* K₄₀Cu₇SbO₁₆Se₈ in Fmm2: HSEsol net magnetic moment μ 0.00 Bohr magnetons per atom
* Sr₁₂Ca₄BiAs₃Te₁₀ in R-3m: r2SCAN+rVV10 volume per atom 35.5 Å^3/atom
* V₉Mn₈Fe₂ in I4/mmm: r2SCAN meta-GGA formation energy from the elements -0.21 eV/atom
* In₇Te₈I₅ in P1: HSE06 hybrid DFT calculated band gap Eg 1.83 eV
* Cr₇ThTiSn₈As₇O₄₈ in C2: r2SCAN+U (remark: the magnetic order is undecided) net magnetic moment μ 0.04 Bohr magnetons per atom
* GaNb7O12 in R3: r2SCAN meta-GGA net magnetic moment μ 0.00 Bohr magnetons per atom
* Be₂BPN₄ in I-42m: r2SCAN meta-GGA formation energy from the elements -1.15 eV/atom
* DyRuB₂ in Pnma: r2SCAN meta-GGA shear modulus G 116 GPa, modulus of elasticity 290 GPa
* BaPrAlTiO₆ in P2₁/m, point defect Naᵢ: the study of a defect (r2SCAN, against HSE06's band edges, with one trapped carrier's self-interaction removed) defect formation energy for a midgap Fermi level, minimized over the allowed atomic chemical potentials 3.11 eV, Na_i formation energy (EF at midgap, elemental Na reference) 3.11 eV
* RbK2TmV2O8 in P-3m1: HSE06 hybrid DFT (remark: 4f levels left out) calculated band gap Eg 4.98 eV
* La₂HgTiO₆ in P2₁/c: r2SCAN meta-GGA shear modulus G 36 GPa, modulus of elasticity 100 GPa
* Sc₇ZrAs₈ in Fm-3m: r2SCAN meta-GGA volume per atom 20.4 Å^3/atom
* Th3SiC in Cmcm: GGA-PBEsol net magnetic moment μ 0.00 Bohr magnetons per atom
* Ba₂AlPaO₆ in Fm-3m: r2SCAN meta-GGA formation energy from the elements -3.48 eV/atom
* Ca₉Bi₂Te₆ in Cmc2₁: r2SCAN+rVV10 crystal density 4.54 g/cm³, ΔE vs. competing phases 45 meV per atom, cohesive energy of the solid 3.99 eV/atom
* Fe₃Se₇ in C2/c: HSE06 hybrid DFT calculated band gap Eg 0.61 eV